Relaxed structures from a DFT study of interstitial Na at the threading edge (a-type) dislocation in AlN (P63mc)

They can include metastable forms and reference structures, such as a clean host or a free molecule. Learned potentials proposed many of the starting structures, and made any amorphous part.

The defect in the dipole's cell (Al340N340Na, charge +1), relaxed in r2SCAN:
681
Lattice="26.4386 0 -0.0002 1.6211 26.9622 -0.0001 0 0 9.9566" pbc="T T T"
Al 26.376 19.25 0
Al 18.101 19.393 0.015
Al 15.096 19.555 0.001
Al 16.835 22.177 0.01
Al 22.113 24.46 0.004
Al 19.853 22.123 0.1
Al 22.69 20.369 1.612
N 23.671 18.85 1.737
N 9.003 9.066 1.82
N 22.249 16.196 1.834
N 21.082 19.224 1.812
N 22.146 0.143 1.907
N 18.871 0.209 1.91
N 25.447 0.235 1.902
N 2.335 0.405 1.899
N 15.531 0.427 1.901
N 5.657 0.586 1.9
N 12.227 0.602 1.902
N 8.946 0.677 1.902
N 20.541 2.827 1.898
N 23.772 2.818 1.897
N 0.604 2.914 1.897
N 17.289 2.926 1.901
N 3.92 3.083 1.898
N 13.976 3.121 1.9
N 7.279 3.3 1.901
N 10.626 3.325 1.903
N 18.99 5.533 1.893
N 22.169 5.477 1.891
N 25.355 5.503 1.891
N 2.139 5.62 1.896
N 15.78 5.669 1.899
N 5.431 5.836 1.904
N 12.489 5.901 1.907
N 8.984 6.253 1.931
N 20.66 8.194 1.881
N 23.724 8.169 1.88
N 26.781 8.245 1.88
N 17.622 8.313 1.883
N 3.349 8.429 1.878
N 14.643 8.511 1.88
N 6.234 8.72 1.856
N 11.781 8.794 1.854
N 22.209 10.874 1.869
N 25.199 10.904 1.869
N 19.233 10.981 1.874
N 1.712 11.079 1.873
N 16.304 11.193 1.879
N 4.615 11.341 1.87
N 13.401 11.42 1.871
N 7.504 11.612 1.856
N 10.499 11.639 1.856
N 20.75 13.625 1.861
N 23.705 13.553 1.854
N 26.631 13.722 1.865
N 17.856 13.887 1.878
N 3.089 13.992 1.873
N 14.935 14.087 1.877
N 6.011 14.222 1.869
N 9.003 14.314 1.868
N 12.001 14.264 1.871
N 25.142 16.331 1.852
N 1.567 16.647 1.873
N 19.409 16.581 1.877
N 16.472 16.767 1.881
N 4.501 16.862 1.876
N 13.516 16.919 1.88
N 7.493 16.979 1.876
N 10.513 16.996 1.877
N 26.396 19.288 1.88
N 18.103 19.433 1.893
N 2.898 19.494 1.881
N 5.922 19.623 1.882
N 15.101 19.57 1.89
N 8.986 19.68 1.884
N 12.056 19.661 1.886
N 24.02 21.762 1.885
N 27.367 22.021 1.902
N 19.98 22.055 1.891
N 4.169 22.199 1.894
N 16.848 22.171 1.906
N 7.364 22.308 1.892
N 10.534 22.34 1.893
N 13.692 22.291 1.896
N 22.093 24.407 1.932
N 25.489 24.508 1.904
N 2.386 24.699 1.9
N 18.664 24.731 1.897
N 5.683 24.87 1.898
N 15.407 24.869 1.903
N 8.937 24.972 1.898
N 12.167 24.971 1.899
Al 22.274 17.918 2.447
Al 23.881 23.605 2.437
Al 20.237 23.813 2.426
Al 18.901 2.032 2.478
Al 22.154 1.965 2.478
Al 25.427 2.041 2.477
Al 2.295 2.2 2.478
Al 15.589 2.224 2.479
Al 5.63 2.388 2.478
Al 12.266 2.411 2.478
Al 8.954 2.492 2.478
Al 20.568 4.632 2.478
Al 23.766 4.622 2.477
Al 0.552 4.709 2.478
Al 17.357 4.731 2.479
Al 3.823 4.871 2.481
Al 14.089 4.913 2.481
Al 7.169 5.086 2.504
Al 10.723 5.124 2.496
Al 19.103 7.333 2.48
Al 22.185 7.274 2.477
Al 25.278 7.3 2.478
Al 1.913 7.411 2.481
Al 16.055 7.465 2.482
Al 4.92 7.603 2.484
Al 13.077 7.664 2.484
Al 7.764 7.914 2.487
Al 10.276 7.966 2.496
Al 20.692 9.985 2.476
Al 23.713 9.957 2.474
Al 26.726 10.036 2.476
Al 17.704 10.111 2.478
Al 3.248 10.225 2.476
Al 14.771 10.313 2.477
Al 6.15 10.499 2.472
Al 11.875 10.564 2.474
Al 9.009 10.765 2.471
Al 22.212 12.649 2.469
Al 25.21 12.678 2.47
Al 19.236 12.767 2.474
Al 1.716 12.868 2.473
Al 16.329 12.996 2.475
Al 4.62 13.129 2.473
Al 13.413 13.205 2.476
Al 7.529 13.362 2.476
Al 10.491 13.387 2.477
Al 23.728 15.305 2.46
Al 20.736 15.39 2.467
Al 26.657 15.497 2.469
Al 17.874 15.691 2.475
Al 3.1 15.783 2.474
Al 14.946 15.877 2.478
Al 6.027 15.994 2.477
Al 11.994 16.036 2.479
Al 9.006 16.081 2.478
Al 25.12 18.088 2.456
Al 1.5 18.437 2.477
Al 19.528 18.401 2.462
Al 4.449 18.644 2.478
Al 16.555 18.556 2.484
Al 13.55 18.701 2.481
Al 7.469 18.757 2.478
Al 10.514 18.775 2.479
Al 25.836 21.012 2.464
Al 18.399 21.211 2.469
Al 2.62 21.26 2.472
Al 5.801 21.403 2.475
Al 12.095 21.445 2.478
Al 15.227 21.352 2.478
Al 8.957 21.463 2.476
Al 27.223 23.803 2.477
Al 4.081 23.983 2.476
Al 16.986 23.96 2.479
Al 7.333 24.097 2.476
Al 10.548 24.13 2.478
Al 13.755 24.081 2.479
Al 22.123 26.269 2.48
Al 25.442 26.327 2.477
Al 2.334 26.493 2.477
Al 18.764 26.514 2.477
Al 5.653 26.664 2.476
Al 15.459 26.669 2.478
Al 8.937 26.772 2.477
Al 12.189 26.773 2.477
Na 21.836 22.037 3.387
N 7.731 7.831 4.342
N 10.305 7.862 4.344
N 9.012 10.734 4.328
N 23.732 15.29 4.332
N 20.716 15.367 4.342
N 22.248 17.881 4.293
N 25.093 18.097 4.326
N 18.898 2.047 4.39
N 22.153 1.98 4.389
N 25.425 2.06 4.387
N 2.296 2.227 4.387
N 15.594 2.24 4.39
N 5.635 2.415 4.392
N 12.268 2.43 4.394
N 8.956 2.513 4.393
N 20.569 4.641 4.382
N 23.765 4.633 4.381
N 0.548 4.725 4.381
N 17.361 4.742 4.384
N 3.819 4.893 4.386
N 14.097 4.927 4.388
N 7.193 5.123 4.393
N 10.721 5.147 4.395
N 19.109 7.328 4.371
N 22.186 7.274 4.37
N 25.274 7.3 4.369
N 1.901 7.406 4.368
N 16.072 7.452 4.37
N 4.891 7.581 4.362
N 13.112 7.634 4.363
N 20.689 9.975 4.363
N 23.714 9.951 4.361
N 26.731 10.025 4.362
N 17.699 10.094 4.366
N 3.255 10.207 4.363
N 14.768 10.29 4.366
N 6.156 10.472 4.354
N 11.873 10.532 4.353
N 22.208 12.639 4.353
N 19.221 12.747 4.359
N 25.22 12.667 4.353
N 1.731 12.852 4.36
N 16.316 12.974 4.367
N 4.636 13.108 4.361
N 13.402 13.183 4.363
N 7.54 13.342 4.351
N 10.486 13.367 4.352
N 26.664 15.49 4.351
N 17.861 15.669 4.366
N 3.111 15.764 4.364
N 14.936 15.86 4.37
N 6.036 15.981 4.362
N 11.987 16.022 4.365
N 9.008 16.071 4.362
N 1.487 18.421 4.365
N 19.51 18.378 4.358
N 16.554 18.544 4.38
N 4.443 18.636 4.371
N 13.55 18.694 4.376
N 7.467 18.754 4.371
N 10.514 18.772 4.372
N 25.818 21.032 4.4
N 18.364 21.201 4.392
N 2.604 21.269 4.388
N 5.794 21.412 4.382
N 15.229 21.355 4.387
N 8.956 21.471 4.381
N 12.099 21.451 4.383
N 23.798 23.566 4.388
N 20.335 23.743 4.383
N 27.201 23.826 4.394
N 4.074 24.005 4.389
N 17.015 23.971 4.401
N 7.333 24.115 4.386
N 10.552 24.145 4.387
N 13.766 24.095 4.391
N 22.118 26.286 4.403
N 25.431 26.336 4.393
N 2.33 26.52 4.389
N 18.782 26.519 4.391
N 5.654 26.691 4.389
N 15.466 26.686 4.393
N 8.941 26.793 4.389
N 12.193 26.792 4.39
Al 5.422 5.848 4.941
Al 12.504 5.909 4.938
Al 8.992 6.313 4.862
Al 9.006 9.007 4.942
Al 22.246 16.173 4.94
N 22.589 20.559 4.915
Al 22.153 0.183 4.97
Al 18.87 0.255 4.972
Al 25.455 0.268 4.967
Al 2.341 0.439 4.966
Al 15.528 0.456 4.971
Al 5.66 0.614 4.965
Al 12.223 0.626 4.967
Al 8.945 0.699 4.964
Al 23.778 2.846 4.965
Al 0.608 2.943 4.963
Al 20.542 2.853 4.966
Al 17.287 2.956 4.964
Al 3.922 3.114 4.961
Al 13.976 3.146 4.963
Al 7.28 3.331 4.955
Al 10.625 3.35 4.956
Al 18.994 5.546 4.962
Al 22.171 5.491 4.962
Al 25.354 5.519 4.961
Al 2.133 5.636 4.957
Al 15.79 5.681 4.957
Al 20.661 8.193 4.963
Al 23.725 8.17 4.962
Al 26.781 8.243 4.963
Al 17.625 8.305 4.964
Al 3.345 8.418 4.963
Al 14.65 8.493 4.964
Al 6.238 8.688 4.955
Al 11.776 8.754 4.956
Al 22.208 10.865 4.962
Al 25.207 10.894 4.962
Al 19.224 10.965 4.964
Al 1.724 11.064 4.963
Al 16.294 11.17 4.964
Al 4.63 11.318 4.961
Al 13.389 11.394 4.963
Al 7.519 11.582 4.96
Al 10.49 11.609 4.961
Al 23.711 13.54 4.959
Al 20.739 13.604 4.961
Al 26.644 13.708 4.96
Al 17.84 13.858 4.962
Al 3.109 13.967 4.962
Al 14.919 14.061 4.966
Al 6.028 14.199 4.964
Al 11.988 14.242 4.966
Al 9.005 14.296 4.963
Al 25.136 16.323 4.95
Al 19.396 16.537 4.955
Al 1.579 16.62 4.965
Al 16.46 16.739 4.972
Al 4.511 16.842 4.967
Al 13.505 16.899 4.971
Al 7.497 16.966 4.967
Al 10.508 16.984 4.968
Al 23.596 18.893 4.976
Al 21.093 19.12 5.004
Al 26.372 19.257 4.968
Al 18.102 19.398 4.987
Al 2.886 19.477 4.974
Al 5.917 19.617 4.971
Al 15.095 19.553 4.978
Al 8.983 19.677 4.97
Al 12.051 19.655 4.972
Al 24.121 21.774 5.042
Al 27.38 22.036 4.974
Al 4.169 22.212 4.97
Al 16.81 22.177 4.986
Al 7.363 22.319 4.969
Al 10.531 22.348 4.97
Al 13.683 22.297 4.975
Al 22.112 24.487 5.003
Al 25.487 24.535 4.97
Al 2.391 24.731 4.971
Al 18.675 24.759 4.986
Al 5.686 24.895 4.968
Al 15.402 24.892 4.976
Al 8.938 24.991 4.968
Al 12.165 24.989 4.97
Al 19.719 22.172 5.175
N 6.234 8.72 6.835
N 11.781 8.793 6.833
N 9.003 9.066 6.798
N 22.209 10.873 6.847
N 25.2 10.903 6.847
N 4.615 11.341 6.848
N 13.4 11.419 6.849
N 7.504 11.612 6.835
N 10.499 11.639 6.834
N 20.749 13.619 6.838
N 23.706 13.552 6.833
N 26.63 13.724 6.843
N 6.011 14.222 6.848
N 9.003 14.314 6.846
N 12 14.264 6.849
N 22.248 16.18 6.793
N 25.136 16.333 6.82
N 23.648 18.902 6.844
N 26.402 19.289 6.845
N 22.146 0.148 6.885
N 18.876 0.212 6.887
N 25.446 0.236 6.88
N 2.335 0.406 6.878
N 15.541 0.414 6.881
N 5.657 0.586 6.878
N 12.23 0.599 6.881
N 8.947 0.677 6.88
N 20.541 2.828 6.877
N 23.773 2.82 6.876
N 0.604 2.914 6.875
N 17.29 2.926 6.879
N 3.92 3.083 6.876
N 13.979 3.116 6.879
N 7.279 3.3 6.88
N 10.627 3.324 6.881
N 18.99 5.533 6.872
N 22.169 5.477 6.869
N 25.355 5.503 6.87
N 2.139 5.62 6.874
N 15.78 5.668 6.877
N 5.431 5.836 6.882
N 12.49 5.899 6.885
N 8.984 6.253 6.91
N 20.66 8.194 6.859
N 23.724 8.169 6.858
N 26.782 8.246 6.858
N 17.622 8.313 6.861
N 3.349 8.429 6.856
N 14.643 8.51 6.858
N 19.232 10.979 6.852
N 1.712 11.08 6.851
N 16.303 11.191 6.857
N 17.853 13.881 6.855
N 3.089 13.992 6.852
N 14.934 14.085 6.855
N 1.566 16.647 6.854
N 19.4 16.563 6.85
N 16.468 16.762 6.861
N 4.5 16.862 6.854
N 13.514 16.919 6.858
N 7.493 16.979 6.854
N 10.512 16.996 6.855
N 21.047 19.185 6.87
N 18.089 19.42 6.867
N 2.9 19.494 6.859
N 5.922 19.624 6.86
N 15.096 19.569 6.868
N 8.986 19.681 6.862
N 12.054 19.661 6.864
Al 22.609 20.465 6.902
N 19.984 22.004 6.92
N 27.383 22.023 6.878
N 4.173 22.2 6.872
N 16.853 22.16 6.884
N 7.365 22.309 6.87
N 10.535 22.34 6.871
N 13.693 22.29 6.875
N 22.108 24.42 6.909
N 25.475 24.507 6.884
N 2.385 24.7 6.879
N 18.713 24.692 6.887
N 5.683 24.871 6.876
N 15.416 24.863 6.882
N 8.938 24.972 6.876
N 12.17 24.97 6.878
N 24.1 21.78 6.958
Al 9.008 10.764 7.45
Al 22.212 12.647 7.446
Al 25.211 12.678 7.447
Al 23.726 15.303 7.436
Al 20.735 15.382 7.442
Al 26.653 15.499 7.445
Al 22.255 17.887 7.422
Al 25.131 18.086 7.427
Al 19.496 18.369 7.448
Al 18.9 2.032 7.458
Al 22.154 1.967 7.457
Al 25.427 2.041 7.455
Al 2.295 2.2 7.456
Al 15.594 2.216 7.457
Al 5.63 2.388 7.456
Al 12.268 2.408 7.457
Al 8.954 2.492 7.456
Al 20.568 4.632 7.456
Al 23.767 4.623 7.455
Al 0.552 4.709 7.456
Al 17.357 4.73 7.457
Al 3.823 4.871 7.459
Al 14.09 4.91 7.459
Al 7.17 5.086 7.482
Al 10.725 5.123 7.474
Al 19.103 7.332 7.458
Al 22.185 7.274 7.456
Al 25.278 7.3 7.456
Al 1.913 7.411 7.459
Al 16.055 7.465 7.46
Al 4.92 7.603 7.462
Al 13.077 7.663 7.462
Al 7.764 7.914 7.466
Al 10.276 7.965 7.474
Al 20.692 9.984 7.453
Al 23.714 9.956 7.452
Al 26.726 10.036 7.454
Al 17.704 10.11 7.456
Al 3.248 10.225 7.454
Al 14.77 10.312 7.455
Al 6.15 10.499 7.45
Al 11.875 10.563 7.452
Al 19.235 12.763 7.452
Al 1.716 12.868 7.45
Al 16.327 12.993 7.454
Al 4.62 13.129 7.452
Al 13.412 13.204 7.454
Al 7.528 13.362 7.455
Al 10.49 13.387 7.455
Al 17.868 15.681 7.452
Al 3.1 15.783 7.453
Al 14.943 15.875 7.457
Al 6.027 15.994 7.456
Al 11.992 16.035 7.457
Al 9.006 16.081 7.456
Al 1.501 18.439 7.457
Al 4.45 18.644 7.456
Al 16.544 18.551 7.463
Al 13.547 18.7 7.459
Al 7.469 18.757 7.456
Al 10.513 18.775 7.457
Al 25.865 21.012 7.458
Al 18.393 21.183 7.475
Al 2.626 21.262 7.451
Al 5.803 21.403 7.453
Al 12.096 21.445 7.457
Al 15.229 21.351 7.46
Al 8.957 21.463 7.455
Al 23.844 23.594 7.466
Al 20.338 23.725 7.477
Al 27.216 23.804 7.451
Al 4.081 23.984 7.454
Al 17.007 23.95 7.455
Al 7.333 24.097 7.454
Al 10.549 24.13 7.456
Al 13.76 24.08 7.458
Al 22.124 26.274 7.465
Al 25.44 26.324 7.453
Al 2.333 26.493 7.455
Al 18.782 26.488 7.456
Al 5.653 26.664 7.454
Al 15.464 26.663 7.457
Al 8.937 26.772 7.455
Al 12.19 26.772 7.456
N 19.108 7.327 9.349
N 22.186 7.273 9.349
N 25.274 7.299 9.348
N 1.902 7.405 9.346
N 16.071 7.451 9.348
N 4.892 7.58 9.34
N 13.112 7.634 9.342
N 7.731 7.831 9.32
N 10.305 7.862 9.323
N 23.715 9.948 9.34
N 20.688 9.973 9.341
N 26.733 10.023 9.34
N 17.697 10.091 9.344
N 3.256 10.206 9.341
N 14.767 10.289 9.345
N 6.157 10.471 9.332
N 11.873 10.532 9.332
N 9.012 10.734 9.307
N 22.208 12.634 9.331
N 19.217 12.74 9.337
N 25.223 12.661 9.33
N 1.734 12.848 9.338
N 16.314 12.971 9.345
N 4.637 13.108 9.339
N 13.401 13.183 9.341
N 7.54 13.342 9.33
N 10.486 13.367 9.33
N 23.737 15.279 9.313
N 20.711 15.35 9.322
N 26.671 15.478 9.329
N 17.857 15.661 9.345
N 3.114 15.764 9.342
N 14.935 15.859 9.348
N 6.037 15.981 9.34
N 11.987 16.023 9.343
N 9.008 16.071 9.34
N 22.233 17.815 9.254
N 25.146 18.054 9.285
N 19.481 18.345 9.337
N 1.494 18.423 9.346
N 4.446 18.636 9.349
N 7.468 18.754 9.349
N 18.898 2.045 9.37
N 22.153 1.979 9.369
N 25.427 2.063 9.365
N 2.296 2.227 9.365
N 15.594 2.239 9.367
N 5.635 2.415 9.37
N 12.268 2.43 9.371
N 8.957 2.513 9.371
N 20.569 4.639 9.36
N 23.765 4.633 9.359
N 0.549 4.726 9.359
N 17.361 4.74 9.362
N 3.82 4.893 9.364
N 14.097 4.927 9.366
N 7.194 5.123 9.372
N 10.721 5.147 9.373
N 16.551 18.544 9.36
N 13.55 18.695 9.354
N 10.514 18.772 9.351
N 25.832 21.021 9.381
N 18.389 21.191 9.382
N 2.607 21.27 9.368
N 5.795 21.412 9.361
N 15.241 21.356 9.368
N 8.957 21.472 9.359
N 12.102 21.451 9.361
N 23.827 23.619 9.389
N 20.336 23.78 9.391
N 27.204 23.826 9.37
N 4.075 24.006 9.367
N 17.014 23.968 9.374
N 7.333 24.115 9.364
N 10.553 24.145 9.365
N 13.766 24.095 9.368
N 22.12 26.282 9.386
N 25.438 26.345 9.371
N 2.331 26.521 9.368
N 18.78 26.518 9.367
N 5.655 26.691 9.367
N 15.466 26.685 9.371
N 8.941 26.793 9.367
N 12.193 26.791 9.369
N 22.617 20.51 9.655
Al 8.992 6.313 9.841
Al 23.617 18.819 9.817
Al 18.87 0.248 9.948
Al 22.153 0.179 9.946
Al 25.457 0.272 9.944
Al 2.341 0.439 9.944
Al 15.529 0.454 9.946
Al 5.661 0.614 9.943
Al 12.223 0.626 9.944
Al 8.946 0.699 9.942
Al 23.778 2.846 9.943
Al 0.609 2.944 9.941
Al 20.542 2.852 9.944
Al 17.286 2.955 9.942
Al 3.922 3.114 9.94
Al 13.976 3.146 9.94
Al 7.28 3.331 9.934
Al 10.625 3.349 9.934
Al 18.994 5.545 9.94
Al 22.171 5.49 9.941
Al 25.354 5.519 9.939
Al 2.133 5.636 9.935
Al 15.79 5.681 9.935
Al 5.422 5.848 9.92
Al 12.504 5.909 9.917
Al 20.661 8.191 9.942
Al 23.725 8.168 9.941
Al 26.781 8.242 9.941
Al 17.624 8.304 9.943
Al 3.346 8.417 9.942
Al 14.65 8.493 9.942
Al 6.239 8.688 9.933
Al 11.776 8.754 9.934
Al 9.006 9.007 9.92
Al 22.208 10.862 9.941
Al 25.208 10.89 9.941
Al 19.223 10.961 9.943
Al 1.725 11.061 9.941
Al 16.293 11.169 9.942
Al 4.63 11.318 9.939
Al 13.389 11.393 9.942
Al 7.519 11.582 9.938
Al 10.49 11.609 9.939
Al 23.713 13.53 9.937
Al 20.736 13.593 9.94
Al 26.648 13.7 9.939
Al 17.838 13.853 9.941
Al 3.11 13.967 9.94
Al 14.919 14.06 9.945
Al 6.028 14.2 9.942
Al 11.988 14.242 9.944
Al 9.006 14.296 9.942
Al 22.243 16.14 9.937
Al 25.148 16.303 9.937
Al 19.392 16.521 9.939
Al 1.581 16.619 9.94
Al 16.459 16.738 9.95
Al 4.512 16.842 9.946
Al 13.505 16.9 9.95
Al 7.497 16.966 9.946
Al 10.508 16.984 9.947
Al 21.084 19.078 9.883
Al 5.919 19.618 9.949
Al 8.984 19.677 9.949
Al 24.086 21.79 9.86
Al 4.17 22.213 9.949
Al 7.364 22.319 9.948
Al 10.533 22.348 9.948
Al 25.497 24.545 9.941
Al 2.392 24.73 9.947
Al 18.674 24.748 9.945
Al 5.687 24.895 9.946
Al 8.939 24.991 9.946
Al 12.165 24.988 9.947
Al 2.89 19.479 9.952
Al 12.052 19.655 9.951
Al 27.379 22.034 9.953
Al 13.689 22.297 9.953
Al 15.404 24.889 9.95
